Computed values

formula, symmetry, functional, density of states within about 0.2 eV of the Fermi level [states/eV per atom]
Sc4NbTe4 (scandium niobium telluride), "C2/m, No. 12", vdW-DF-cx, 0.782